{"formula": "reaction Mo(CH2CHCH2)Cp(CO)2* → Mo(CH2CHCH2)(CO)2* + (Cp)* on Mo(321) precovered with 10.8 H per nm²", "case": "slab area 1.67 × 10⁻¹⁴ cm² per cell", "xc": "RPBE//rev-vdW-DF2", "remark": "the barrier may be too high, as the path starts above the reactants' lowest state; the clean surface was searched harder than the layer", "coverage-induced shift of the transition-state energy from its clean-surface value, both relative to the gas phase [eV]": 2.94}
{"formula": "Rh(111) surface step HCHO(a) → HCO(a) + H(a) (1.9 MeCp/nm² preadsorbed)", "case": "slab area 1.57 × 10⁻¹⁴ cm² per cell", "xc": "r²SCAN+rVV10//rev-vdW-DF2", "remark": "the same calculation in rev-vdW-DF2 missed its lab check on clean surfaces' barriers; the slab's lower magnetic state isn't used; the clean surface's cell may differ in width", "coverage-induced shift of the transition-state energy from its clean-surface value, both relative to the gas phase [eV]": -0.02}
{"formula": "the reaction Ir(C2H4)2(acac)* → Ir(CH3C(O)CC(CH3)O)(C2H4)2* + H* on Ir(111) precovered with 7.4 O per nm²", "case": "1.61 nm² cell, acac: acetylacetonate", "xc": "r²SCAN+rVV10//rev-vdW-DF2", "remark": "the same calculation in rev-vdW-DF2 missed its lab check on clean surfaces' barriers; it binds differently on the clean surface", "coverage-induced shift of the transition-state energy from its clean-surface value, both relative to the gas phase [eV]": 1.57}
{"formula": "step (CH3)3CNH2* → CH3C(CH2)(CH3)NH2* + H* on DMPD-precovered Ru(0001) (1.3 DMPD/nm²)", "case": "1.59 nm² cell, dmpd: 2,4-dimethylpentadienyl", "xc": "rev-vdW-DF2", "remark": "this method missed its lab check on clean surfaces' barriers; the clean surface's cell may differ in width", "coverage-induced shift of the transition-state energy from its clean-surface value, both relative to the gas phase [eV]": 0.29}
{"formula": "H transfer from adsorbed Si2H6 to the surface, leaving adsorbed SiH3SiH2, on Si-terminated C54-TiSi2(111) already bearing 1.7 C6H6 per square nanometer", "case": "slab area 1.82 × 10⁻¹⁴ cm² per cell", "xc": "optB88-vdW//rev-vdW-DF2", "remark": "the same calculation in rev-vdW-DF2 missed its lab check on clean surfaces' barriers; the clean surface's value is doubtful; the clean surface's cell may differ in width", "coverage-induced shift of the transition-state energy from its clean-surface value, both relative to the gas phase [eV]": -0.12}